the Langmuir–Hinshelwood step IrF6* + H* → IrF5* + HF* on the (211) surface of Ir precovered with 5.5 H per nm² (simulation cell of 1.09 nm² in the surface plane) was studied in r²SCAN+rVV10//rev-vdW-DF2 (remark: the same calculation in rev-vdW-DF2 missed its lab check on clean surfaces' barriers; only an estimate, as no saddle converged; it binds differently on the clean surface; the clean surface's value is doubtful), where its energy of the transition state less that on the clean surface, both relative to the gas equals 0.97 eV.
the reaction Rh(acac)(cod)* → Rh(CH3C(O)CHC(CH2)O)(cod)* + H* on Rh(111) precovered with 7.6 O per nm² (1.57 nm² cell, acac: acetylacetonate, cod: 1,5-cyclooctadiene) was studied in r²SCAN+rVV10//rev-vdW-DF2 (remark: the same calculation in rev-vdW-DF2 missed its lab check on clean surfaces' barriers; the layer has a lower arrangement that the search missed; the layer rearranges into a higher form than its reference, and a lower one may exist; the search may have missed a lower arrangement of the layer; the slab's lower magnetic state isn't used), where its energy of the transition state less that on the clean surface, both relative to the gas equals 1.25 eV.
Within rev-vdW-DF2, the reaction MoO2Cl2* + Si* → MoO2Cl* + SiCl* on Mo(321) precovered with 5.4 Si per nm² (1.11 nm² cell) (remark: this method missed its lab check on clean surfaces' barriers; the barrier may be too low, as DFT didn't follow the whole path) is found to have an energy of the transition state less that on the clean surface, both relative to the gas of 3.13 eV.
Within RPBE//rev-vdW-DF2, the reaction Ru(cymene)(tmm)* → Ru(CH2C(CH)CH2)(cymene)* + H* on Ru(0001) precovered with 5.0 O per nm² (1.59 nm² cell, cymene: p-cymene, tmm: trimethylenemethane) (remark: the barrier may be too low, as DFT didn't follow the whole path; the clean surface's value is doubtful) is found to have an energy of the transition state less that on the clean surface, both relative to the gas of 1.07 eV.